Simulation summary

Calculations on gaseous BaH2 (name: barium dihydride) with B2GP-PLYP-D3(BJ)//ωB97X-D3(BJ) (remark: not checked against measurements) yield a vertical IP of 7.26 eV, an ionization energy (adiabatic, cation rearranged) of 4.95 eV, an EA_v of 0.52 eV, an adiabatic electron affinity EA_ad of 0.59 eV and a VDE (anion) of 0.62 eV.